Calculations on the Cl_O defect in AgVO3·H2O (Pnma, no. 62) (4c site (0.2, 0.25, 0.23)) with HSE06 hybrid DFT yield a donor level (0/+1) above Ev of 1.76 eV, a donor level (0/+1) below Ec of 1.57 eV, an acceptor level (-1/0) above Ev of 3.08 eV and an acceptor level (-1/0) below Ec of 0.26 eV.

Calculations on the N_O defect in Pb6B10O21 (P-1, no. 2) (2i Wyckoff site with reduced coordinates (0.26, 0.68, 0.89)) with r2SCAN with HSE06 band edges (remark: further charges may be stable) yield an acceptor level (-1/0) above Ev of 1.77 eV and an acceptor level (-1/0) below Ec of 2.59 eV.

Calculations on the F_Se defect in 1T-hafnium diselenide (P-3m1, no. 164) with HSE06 hybrid DFT yield a donor level (0/+1) above Ev of 1.16 eV and a donor level (0/+1) below Ec of 0.01 eV.

Calculations on the C_O defect in magnesium sulfate (Pnma, no. 62) (Wyckoff 8d, x = 0.12, y = 0.07, z = 0.34) with HSE06 hybrid DFT yield a double acceptor level (-2/-1) above Ev of 5.00 eV and a double acceptor level (-2/-1) below Ec of 2.84 eV.

With HSE06 hybrid DFT, we obtain for the Zr_Er defect in Er2HfS5 (Pnma, no. 62) (remark: further charges may be stable; 4f levels left out) a donor level (0/+1) above Ev of 1.64 eV and a donor level (0/+1) below Ec of 0.44 eV.

Calculations on Mg on In's site next to N on O's site in bixbyite In2O3 (Ia-3) with r2SCAN meta-GGA yield a double donor level (+1/+2) above Ev of 1.16 eV and a transition level (-1/+1) above Ev of 1.51 eV.

With HSE06 hybrid DFT, we obtain for the Cl_O defect in scandium vanadate (Cmcm, no. 63) (8f site at (0, 0.24, 0.04)) a donor level (0/+1) above Ev of 2.90 eV and a donor level (0/+1) below Ec of 1.73 eV.

Calculations on the F_i defect in silver fluorosulfate (P21, no. 4) with DD-RSH-CAM (remark: further charges may be stable) yield an acceptor level (-1/0) above Ev of 2.89 eV and an acceptor level (-1/0) below Ec of 4.48 eV.